Calculated properties

| crystal | functional | remark | result |
|---|---|---|---|
| melt-quenched amorphous silicon calcium zirconium oxide (Si₀.₆₂Ca₀.₂₉Zr₀.₀₉O₁.₇₁) | r2SCAN+rVV10 | a learned potential made the glass; this method failed its lab check; its conductivities tend to be low | Allen-Feldman thermal conductivity at 600 K 0.917 W/mK |
| melt-quenched amorphous Se-Ag-In (22 at.% Ag and 7 at.% In, balance Se) | r2SCAN+rVV10 | a learned potential made the glass; this method failed its lab check; its conductivities tend to be low | Allen-Feldman thermal conductivity at 600 K 0.181 W/mK |
| melt-quenched amorphous hafnium tantalum silicon oxide (Hf₀.₅₈Ta₀.₃Si₀.₁₂O₂.₁₅) | r2SCAN+rVV10 | a learned potential made the glass; this method failed its lab check; its conductivities tend to be low | Allen-Feldman thermal conductivity at 100 K 0.355 W/mK; Allen-Feldman thermal conductivity at 150 K 0.481 W/mK; Allen-Feldman thermal conductivity at 200 K 0.576 W/mK; Allen-Feldman thermal conductivity at 250 K 0.648 W/mK; Allen-Feldman thermal conductivity at 400 K 0.771 W/mK; Allen-Feldman thermal conductivity at 500 K 0.812 W/mK |
| amorphous Hf48Y33Si19 oxide | r2SCAN+rVV10 | a learned potential made the glass; this method failed its lab check; its conductivities tend to be low | Allen-Feldman thermal conductivity at 600 K 0.882 W/mK |
| amorphous Hf60Al20Zr14Si6 oxynitride with 49% N | r2SCAN+rVV10 | a learned potential made the glass; this method failed its lab check; its conductivities tend to be low | Allen-Feldman thermal conductivity at 100 K 0.369 W/mK; Allen-Feldman thermal conductivity at 150 K 0.515 W/mK; Allen-Feldman thermal conductivity at 200 K 0.632 W/mK; Allen-Feldman thermal conductivity at 250 K 0.721 W/mK; Allen-Feldman thermal conductivity at 400 K 0.871 W/mK; Allen-Feldman thermal conductivity at 500 K 0.919 W/mK |
| amorphous Si50Y29La21 oxide | r2SCAN+rVV10 | a learned potential made the glass; this method failed its lab check; its conductivities tend to be low | Allen-Feldman thermal conductivity at 600 K 0.784 W/mK |
| melt-quenched amorphous zinc gallium magnesium oxide (Zn₀.₅₈Ga₀.₂₄Mg₀.₁₈O₁.₁₂) | r2SCAN+rVV10 | a learned potential made the glass; this method failed its lab check; its conductivities tend to be low | Allen-Feldman thermal conductivity at 100 K 0.465 W/mK; Allen-Feldman thermal conductivity at 150 K 0.607 W/mK; Allen-Feldman thermal conductivity at 200 K 0.701 W/mK; Allen-Feldman thermal conductivity at 250 K 0.765 W/mK; Allen-Feldman thermal conductivity at 400 K 0.864 W/mK; Allen-Feldman thermal conductivity at 500 K 0.893 W/mK |
| melt-quenched amorphous Sb-Ge-Te-Se (26 at.% Ge, 24 at.% Te and 21 at.% Se, balance Sb) | r2SCAN+rVV10 | a learned potential made the glass; this method failed its lab check; its conductivities tend to be low | Allen-Feldman thermal conductivity at 600 K 0.165 W/mK |
| melt-quenched amorphous tantalum gallium titanium oxide (Ta₀.₃₈Ga₀.₃₇Ti₀.₂₅O₂.₀₀₅) | r2SCAN+rVV10 | a learned potential made the glass; this method failed its lab check; its conductivities tend to be low | Allen-Feldman thermal conductivity at 100 K 0.391 W/mK; Allen-Feldman thermal conductivity at 150 K 0.533 W/mK; Allen-Feldman thermal conductivity at 200 K 0.637 W/mK; Allen-Feldman thermal conductivity at 250 K 0.715 W/mK; Allen-Feldman thermal conductivity at 400 K 0.848 W/mK; Allen-Feldman thermal conductivity at 500 K 0.892 W/mK |
| melt-quenched amorphous hafnium lutetium tantalum lanthanum oxide (Hf₀.₆₇Lu₀.₁₈Ta₀.₀₉La₀.₀₆O₁.₉₂₅) | r2SCAN+rVV10 | a learned potential made the glass; this method failed its lab check; its conductivities tend to be low | Allen-Feldman thermal conductivity at 100 K 0.411 W/mK; Allen-Feldman thermal conductivity at 150 K 0.559 W/mK; Allen-Feldman thermal conductivity at 200 K 0.671 W/mK; Allen-Feldman thermal conductivity at 250 K 0.751 W/mK; Allen-Feldman thermal conductivity at 400 K 0.880 W/mK; Allen-Feldman thermal conductivity at 500 K 0.920 W/mK |
| melt-quenched amorphous Al-Ti-La-O (cation ratio Al:Ti:La = 79:14:7) | r2SCAN+rVV10 | a learned potential made the glass; this method failed its lab check; its conductivities tend to be low | Allen-Feldman thermal conductivity at 600 K 1.62 W/mK |
| melt-quenched amorphous Te-Sb-Ge (40 at.% Sb and 6 at.% Ge, balance Te) | r2SCAN+rVV10 | a learned potential made the glass; this method failed its lab check; its conductivities tend to be low | Allen-Feldman thermal conductivity at 100 K 0.142 W/mK; Allen-Feldman thermal conductivity at 150 K 0.148 W/mK; Allen-Feldman thermal conductivity at 200 K 0.150 W/mK; Allen-Feldman thermal conductivity at 250 K 0.152 W/mK; Allen-Feldman thermal conductivity at 400 K 0.153 W/mK; Allen-Feldman thermal conductivity at 500 K 0.153 W/mK |
| amorphous In67Ga17Al16 oxide | r2SCAN+rVV10 | a learned potential made the glass; this method failed its lab check; its conductivities tend to be low | Allen-Feldman thermal conductivity at 600 K 0.878 W/mK |
| melt-quenched amorphous ZTO (Zn:Sn = 80:20) | r2SCAN+rVV10 | a learned potential made the glass; this method failed its lab check; its conductivities tend to be low | Allen-Feldman thermal conductivity at 100 K 0.464 W/mK; Allen-Feldman thermal conductivity at 150 K 0.595 W/mK; Allen-Feldman thermal conductivity at 200 K 0.682 W/mK; Allen-Feldman thermal conductivity at 250 K 0.741 W/mK; Allen-Feldman thermal conductivity at 400 K 0.830 W/mK; Allen-Feldman thermal conductivity at 500 K 0.856 W/mK |
| melt-quenched amorphous tin zinc tungsten oxide (Sn₀.₅₂Zn₀.₃₅W₀.₁₃O₁.₇₈) | r2SCAN+rVV10 | a learned potential made the glass; this method failed its lab check; its conductivities tend to be low | Allen-Feldman thermal conductivity at 600 K 0.883 W/mK |
| melt-quenched amorphous (La₀.₅₆Al₀.₄₄)₂O₃ | r2SCAN+rVV10 | a learned potential made the glass; this method failed its lab check; its conductivities tend to be low | Allen-Feldman thermal conductivity at 100 K 0.394 W/mK; Allen-Feldman thermal conductivity at 150 K 0.538 W/mK; Allen-Feldman thermal conductivity at 200 K 0.638 W/mK; Allen-Feldman thermal conductivity at 250 K 0.706 W/mK; Allen-Feldman thermal conductivity at 400 K 0.813 W/mK; Allen-Feldman thermal conductivity at 500 K 0.845 W/mK |